DFT results

crystal	symmetry	case	method	result
cubic Pb6Ir7Y4	Im-3m, cubic	same cell size and shape as Y4Ir7Ge6	r²SCAN	⟨d_NN⟩ 2.684 Å; mean Pb-site bond distance (CN = 5) 2.626 Å
tetragonal InSc2CSn	P4/mmm, tetragonal	same cell size and shape as AgSc2CSn	r²SCAN	⟨d_NN⟩ 2.423 Å; mean In-site bond distance (CN = 2) 2.220 Å
tetragonal HgMn4O5	I4/m, tetragonal	same cell size and shape as Cd4HgO5	PBEsol	⟨d_NN⟩ 2.032 Å; mean Mn-site bond distance (CN = 6) 2.336 Å
monoclinic SiH4	C2/c, monoclinic	-	HSE06+D3	⟨d_NN⟩ 1.482 Å; β (conventional cell) 118.6 degrees; min. H–1NN distance 1.481 Å; distance from H to its farthest first-shell neighbor 1.482 Å
tetragonal Ag5Nb	P4/mmm, tetragonal	same cell size and shape as ZrAg5	r²SCAN	⟨d_NN⟩ 2.926 Å; mean Nb-site bond distance (CN = 12) 2.966 Å
Al4CO4	Cmc21	+2% biaxial strain in the (001) plane, other dimensions held	HSE06	⟨d_NN⟩ 1.820 Å; min. C–1NN distance 1.927 Å; distance from C to its farthest first-shell neighbor 1.981 Å
PbCdSSe	Cm	on the lattice of PbHgSSe	PBEsol	⟨d_NN⟩ 2.677 Å; Cd-site bond distance averaged over the first neighbor shell 2.726 Å
rhombohedral Al6C3N2	R-3m, rhombohedral	+1% [1-100] uniaxial strain, lateral dimensions fixed	r²SCAN	⟨d_NN⟩ 1.902 Å; min. Al–1NN distance 1.817 Å; distance from Al to its farthest first-shell neighbor 2.020 Å
trigonal ZrCr4Se8	P-3m1, trigonal	+2.25% (0001) biaxial strain, out-of-plane dimension fixed	PBEsol	⟨d_NN⟩ 2.535 Å; min. Zr–1NN distance 2.688 Å; distance from Zr to its farthest first-shell neighbor 2.896 Å
trigonal Zn4PbMgTe6	P3m1, trigonal	same cell size and shape as MgHgZn4Te6	HSE06	⟨d_NN⟩ 2.670 Å; mean Pb-site bond distance (CN = 4) 3.056 Å
Ba4Pd	Fdd2	on the lattice of Ba4Ni	r²SCAN	⟨d_NN⟩ 3.124 Å; mean Pd-site bond distance (CN = 6) 3.143 Å
orthorhombic SnVTi2	Cmcm, orthorhombic	same cell size and shape as Ti2NbSn	r²SCAN	⟨d_NN⟩ 2.727 Å; mean V-site bond distance (CN = 14) 3.028 Å
rhombohedral SnMg3Se2Te2	R3m, rhombohedral	+2.4% (11-20) biaxial strain, out-of-plane dimension fixed	r²SCAN	⟨d_NN⟩ 2.890 Å; min. Te–1NN distance 2.931 Å; distance from Te to its farthest first-shell neighbor 3.146 Å
hcp Co	P63/mmc	spins 90° spiral	PBEsol	⟨d_NN⟩ 2.435 Å
hexagonal TiTaSi	P-62m, hexagonal	same cell size and shape as TaMoSi	r²SCAN	⟨d_NN⟩ 2.555 Å; mean Ti-site bond distance (CN = 4) 2.522 Å
monoclinic AgNi2S4	P2/m, monoclinic	-2.4% (001) biaxial strain, out-of-plane dimension fixed	r²SCAN	⟨d_NN⟩ 2.246 Å; min. Ag–1NN distance 2.431 Å; distance from Ag to its farthest first-shell neighbor 2.515 Å